Pd2AgSn2 [P3m1]
functional: r²SCAN
density of states within about 0.2 eV of the Fermi energy: 0.297 states/eV per atom
isotropically averaged Drude plasma energy: 5.212 eV
Drude plasma frequency for light polarized in the basal plane: 5.737 eV
intraband plasma energy for polarisation parallel to the c axis: 3.958 eV
mean ρ<sub>0</sub> × λ over crystal directions: 15.59 10⁻¹⁶ Ω m²
ρλ perpendicular to the c-axis: 13.40 10⁻¹⁶ Ω m²

Ti6PdCu [Pm-3]
functional: PBEsol
density of states within about 0.2 eV of the Fermi energy: 1.294 states/eV per atom
modulus of rigidity (Hill average): 48.53 GPa
E<sub>Hill</sub>: 130.6 GPa
elastic stiffness coefficient c<sub>11</sub>: 230.7 GPa
elastic stiffness coefficient c<sub>12</sub>: 96.37 GPa
elastic stiffness coefficient c<sub>44</sub>: 38.95 GPa

TiNbMoSi [No. 99], on the lattice of TiNbMoGa
functional: r²SCAN
density of states within about 0.2 eV of the Fermi energy: 0.691 states/eV per atom
Fermi velocity averaged over the Fermi surface: 3.323 10⁵ m/s
isotropically averaged Drude plasma energy: 3.941 eV
Drude plasma frequency for light polarized in the basal plane: 4.112 eV
intraband plasma energy for polarisation parallel to the c axis: 3.575 eV
mean ρ<sub>0</sub> × λ over crystal directions: 12.08 10⁻¹⁶ Ω m²

Mg3YCu4 [P4/mmm]
functional: HSE06
density of states within about 0.2 eV of the Fermi energy: 0.389 states/eV per atom

Ca<sub>2</sub>Mn<sub>2</sub>Ge<sub>2</sub>C [No. 12]
functional: PBEsol
density of states within about 0.2 eV of the Fermi energy: 0.653 states/eV per atom
spin polarization near E<sub>F</sub>: -42.55 %
modulus of rigidity (Hill average): 53.77 GPa
E<sub>Hill</sub>: 132.2 GPa
largest single-site spin moment (m<sub>max</sub>): 1.120 μB
Poisson's ratio (Hill): 0.229

W3RuN4 [P3m1]
functional: vdW-DF2
density of states within about 0.2 eV of the Fermi energy: 0.610 states/eV per atom

CuSnPTe [R3m], on the lattice of CuSnAsTe
functional: HSE12s
density of states within about 0.2 eV of the Fermi energy: 0.134 states/eV per atom

MoVB<sub>4</sub> [No. 71]
functional: PBEsol
density of states within about 0.2 eV of the Fermi energy: 0.447 states/eV per atom
modulus of rigidity (Hill average): 203.2 GPa
E<sub>Hill</sub>: 500.9 GPa
isotropically averaged Drude plasma energy: 6.485 eV
mean ρ<sub>0</sub> × λ over crystal directions: 6.616 10⁻¹⁶ Ω m²
Poisson's ratio (Hill): 0.232

CaCrMnP2 [I-4m2]
functional: SCAN+rVV10
density of states within about 0.2 eV of the Fermi energy: 0.432 states/eV per atom
spin polarization near E<sub>F</sub>: -19.63 %
largest single-site spin moment (m<sub>max</sub>): 1.982 μB

NaCl-type InSe, +1.5% biaxial strain in the (001) plane
functional: optB88-vdW
density of states within about 0.2 eV of the Fermi energy: 0.518 states/eV per atom
Fermi velocity averaged over the Fermi surface: 7.852 10⁵ m/s

Y<sub>4</sub>MgAg [No. 123]
functional: AM05
density of states within about 0.2 eV of the Fermi energy: 1.655 states/eV per atom

Ta<sub>2</sub>Nb<sub>2</sub>CN [No. 6]
functional: SCAN
density of states within about 0.2 eV of the Fermi energy: 0.395 states/eV per atom

Ca<sub>2</sub>La<sub>4</sub>CoNi<sub>3</sub> [No. 8], -1% biaxial strain in the (001) plane
functional: vdW-DF3-opt1
density of states within about 0.2 eV of the Fermi energy: 0.876 states/eV per atom

HfMoS<sub>3</sub>Te [No. 156], at 2 GPa
functional: r²SCAN
density of states within about 0.2 eV of the Fermi energy: 0.561 states/eV per atom

NbW [Cmmm]
functional: AM05
density of states within about 0.2 eV of the Fermi energy: 0.668 states/eV per atom
Fermi velocity averaged over the Fermi surface: 7.089 10⁵ m/s
isotropically averaged Drude plasma energy: 7.985 eV
mean ρ<sub>0</sub> × λ over crystal directions: 6.778 10⁻¹⁶ Ω m²

Ca<sub>2</sub>Ag<sub>2</sub>Al [No. 71]
functional: r²SCAN+SOC
density of states within about 0.2 eV of the Fermi energy: 0.415 states/eV per atom